Simulation summary

Q: What does PET-OMat-S (machine-learned potential) give for a MgHf2Pt4Zn(10-10) slab in R-3m (3.9 Å film)?
A: The surface formation energy is 1.5 J m-2.

Q: What does r²SCAN give for a neutral native La interstitial (La_{i}) in SrLaIr in P3m1 (27-atom cell, from the pure elements)?
A: The E_f is 0.8 eV.

Q: What does r²SCAN give for the (11-20) surface of Mg5Zn in P-6m2 (6.3 Å film)?
A: The vacuum work function is 3.4 eV.

Q: What does HSE12 give for a Ta2Se3(010) slab in P2_1/m (5.0 Å film)?
A: The CBM depth below vacuum is 3.8 eV.